Computed values

At the DFT (PBEsol) level, HfMn2Cu (P4/mmm) shows a density of states within about 0.2 eV of the Fermi level of 1.060 states/eV per atom, a mean Fermi velocity of 2.422 10⁵ m/s, a spin polarisation near the Fermi level of -52.29 %, an elastic constant C11 of 142.1 GPa, an elastic constant C12 of 145.0 GPa and an elastic constant C13 of 80.58 GPa.
At the r2SCAN meta-GGA level, RuNi4Al5 (P4/mmm) (uniaxially strained by +1.5% along [001]) shows a density of states within about 0.2 eV of the Fermi level of 0.421 states/eV per atom, an energy relative to the unstrained cell of 1.152 meV/atom and a uniaxial stress, positive in tension of 2.230 GPa.
According to HSE06 hybrid DFT, V3Si4Ge2 (C2) has a density of states within about 0.2 eV of the Fermi level of 0.337 states/eV per atom.
At the MS0 level, As2O2Se (I4/mmm) shows a density of states within about 0.2 eV of the Fermi level of 0.044 states/eV per atom.
At the PBEsol+SOC level, SrAu5 (P6/mmm) (remark: doubtful) shows a density of states within about 0.2 eV of the Fermi level of 0.382 states/eV per atom.
At the DFT (PBEsol) level, VFe3 (I4/mmm) (keeping the VPt3 lattice) (remark: doubtful) shows a density of states within about 0.2 eV of the Fermi level of 1.393 states/eV per atom, a mean Fermi velocity of 2.109 10⁵ m/s, a spin polarisation near the Fermi level of -69.53 %, an elastic constant C11 of -40.49 GPa, an elastic constant C12 of 93.43 GPa and an elastic constant C13 of 76.72 GPa.
At the HSE06 hybrid DFT level, SrCaIrPtSn4 (Amm2) shows a density of states within about 0.2 eV of the Fermi level of 0.302 states/eV per atom.
At the DFT (PBEsol) level, Sc4Ir3 (R-3m) (+1% [11-20] uniaxial strain, lateral dimensions fixed) shows a density of states within about 0.2 eV of the Fermi level of 0.583 states/eV per atom, an energy relative to the unstrained cell of 1.229 meV/atom and a uniaxial stress, positive in tension of 2.081 GPa.
At the r2SCAN meta-GGA level, Hf3RuC2N2 (R-3m) (remark: doubtful: the k-mesh, or the interpolation on it, may be too coarse) shows a density of states within about 0.2 eV of the Fermi level of 0.305 states/eV per atom.
According to AM05, Pd4Cu2InGa (I4/mmm) has a density of states within about 0.2 eV of the Fermi level of 0.211 states/eV per atom.
According to SCAN, γ′-AlCo3 ((001) plane strained biaxially by -1.5%) has a density of states within about 0.2 eV of the Fermi level of 0.410 states/eV per atom, a mean Fermi velocity of 3.145 10⁵ m/s, a spin polarisation near the Fermi level of -23.79 %, a largest spin moment on one atom of 1.511 μB, an energy relative to the unstrained cell of 3.295 meV/atom and a mean in-plane stress, positive in tension of -2.992 GPa.
At the HSE06 hybrid DFT level, Ni2Se3 (R-3m) shows a density of states within about 0.2 eV of the Fermi level of 0.492 states/eV per atom.